Simulation summary

According to r2SCAN+rVV10, bixbyite-type Y₂O₃(111) with 4.6 HF per nm² adsorbed on the clean surface (1.94 nm² cell) (remark: a rebuilt layer, which a real surface needn't reach) has a mean Bader charge (added H bonded to 1 O) of 0.55 e and a mean H-O bond length (added H bonded to 1 O) of 0.960 Å.
At the transition-state theory on rev-vdW-DF2//r2SCAN+rVV10 level, (cyclopentadienyl)tris(dimethylamido)hafnium adsorbed on Cu₂O(100) with 5.6 bridging OH/nm² (model of native copper oxide) (1.43 nm² cell) (remark: not checked against measurements) shows a Arrhenius activation energy of molecular desorption (250 °C) of 0.86 eV, a log10 of the rate constant of molecular desorption in s⁻¹ (150 °C) of 9.3, a log10 of the rate constant of molecular desorption in s⁻¹ (250 °C) of 11.3 and a log10 of the rate constant of molecular desorption in s⁻¹ (350 °C) of 12.6.
At the GGA-PBEsol level, (La, N) co-substituted perovskite SrTiO₃ (1 La on Sr sites and 1 N on O sites per 8 formula units) (lowest arrangement found, stress-free, space group P1, pseudocubic axes a ≤ b ≤ c) (remark: not checked against measurements) shows a lattice constant a of 3.876 Å, a lattice constant b of 3.881 Å, a lattice constant c of 3.926 Å, a volume per formula unit of 59.06 Å³, a mean bond angle at the anions that join octahedra of 168.7 degrees and a largest deviation of a cell angle from 90° of 0.1 degrees.
According to GGA-PBEsol, the band of the bend of CH bonded to C and Si (the lower in wavenumber of 2 such; one mode per cell) at the reacting site after the step C2H2(g) → C2H2* (at the two atoms of one dimer (bare Si and bare Si)) on otherwise H-covered 3C-SiC(001)-2×1 (1.5 nm² cell) (remark: the product may have lower forms) has a harmonic wavenumber of 713 cm-1.
According to r2SCAN+rVV10, zinc blende GaN doped with 4.17% Nd on the cation sites (stress-free, one quasi-random Ga46Nd2N48 cell) (remark: not checked against measurements) has an energy relative to the wurtzite phase of 19.8 meV per formula unit.
According to LAK on r2SCAN geometries, an In atom (bonded to 5 O and 1 H; to 6 O without the defect; 2.28 Å from the defect) at an O vacancy holding one H (charge +1; as H on metal; the missing O was bonded to 2 In and 1 Ga; nearest metals Ga at 1.8 Å, In at 2.3 Å, In at 2.4 Å, Ga at 3.3 Å and Zn at 3.4 Å) in underdense amorphous InGaZnO₄ of density 4.75 g/cm³ (remark: such values missed their lab check, which had only other elements; a learned potential made the glass; the sign means little, as η is near 1) has a quadrupole coupling C_Q of ¹¹⁵In of -163 MHz.
According to transition-state theory on optB88-vdW//r2SCAN+rVV10 (no better than guessing on published processes), the initial uptake of trichloro(cyclopentadienyl)hafnium after the inhibitor acetylacetone (enol) (100 Pa; a layer with a one-molecule gap in each cell wherever it stays) on bare W(110) versus amorphous Si3N4 with 4.3 NH2 and 4.3 NH per nm² (precursor at 10 Pa) (remark: r2SCAN+rVV10 missed its lab check on sticking probabilities; first steps on ideal surfaces, not a film's selectivity; one patch of a glass that a learned potential made; the limits are for a further step that takes 1 s or no time; the slab has a lower form; this approach missed its lab check on selectivity; uptake on W(110) may be too high) has a lower limit of log10 of the uptake rate on W(110) over that on Si3N4 (350 °C) of 13.1 and a upper limit of log10 of the uptake rate on W(110) over that on Si3N4 (350 °C) of 16.7.
According to ωB97M-V/SMD//B3LYP-D4, the intermediate in the aqueous cleavage of the Si-Br bond of SiH2(SiH3)-Br (a cluster model of silicon after a halogen's etch) by water (helped by HF) (3 further explicit waters, etchant at 1 mol/L, associative path; at this point: adduct) has a Si-Br Wiberg bond order (bond to the leaving group) of 0.30, an intrinsic atomic orbital charge on the central Si of 0.70 e, an intrinsic atomic orbital charge on the leaving Br of -0.67 e and a Si-O Wiberg bond order (new bond) of 0.48.
At the BEEF-vdW on rescaled rev-vdW-DF2 geometries level, Mg in place of one Sc atom 2.6 Å below the Al/Sc-terminated Al3Sc(111) surface (remark: the same calculation in rev-vdW-DF2 missed its lab check on pure metals) shows a substitution energy (Mg taken from solid Mg, Sc returned to solid Sc) of 1.77 eV and a segregation energy (from the like site 4.9 Å deep, negative if this site is favored) of -0.38 eV.
At the r²SCAN level, a Ga atom (bonded to 4 O; 3.69 Å from the defect) at interstitial H (charge -1; as H on metal; nearest metals Zn at 1.7 Å, In at 1.9 Å, In at 3.0 Å, In at 3.3 Å and Ga at 3.4 Å) in amorphous In-Ga-Zn oxide (In:Ga:Zn = 3:1:1) (remark: such values missed their lab check; a learned potential made the glass; usually not the lowest form at this charge) shows a quadrupole coupling C_Q of ⁷¹Ga of 29.2 MHz and a field-gradient asymmetry η of 0.47.
At the r²SCAN level, SiO2 (P3121) (α-quartz structure, in tension along [2-1-10], other stresses relaxed) shows a distance between the Si-O neighbours that the load stretches most (at 12.5% tensile strain) of 1.645 Å, a distance between the Si-O neighbours that the load stretches most (at 15% tensile strain) of 1.658 Å, a distance between the Si-O neighbours that the load stretches most (at 17.5% tensile strain) of 1.673 Å, a distance between the Si-O neighbours that the load stretches most (at 20% tensile strain) of 1.688 Å, a distance between the Si-O neighbours that the load stretches most (at 22.5% tensile strain) of 1.705 Å and a distance between the Si-O neighbours that the load stretches most (at 25% tensile strain) of 1.726 Å.
According to optB88-vdW//rev-vdW-DF2, Nb(CH3)3Cl2 adsorbed on Si-terminated NbSi2(10-12) (remark: the same calculation in rev-vdW-DF2 missed its lab check on binding energies) has a harmonic free energy of adsorption at 10 Pa (200 °C) of 0.18 eV, a harmonic free energy of adsorption at 10 Pa (300 °C) of 0.53 eV and a harmonic free energy of adsorption at 10 Pa (400 °C) of 0.88 eV.